Computed values

monoclinic HfO2, Si_Hf-H_i complex, net spin 1 μB at charge 0 and 0 μB at charge -1 | HISS + one-dimensional multiphonon theory with HSE06 coupling (remark: one charge is never the lowest (negative U); one vibration describes it poorly; such values missed their lab check badly, and real capture can be far faster) | direct multiphonon capture cross-section at 300 K (electron capture at charge 0) 3.3e-16 cm²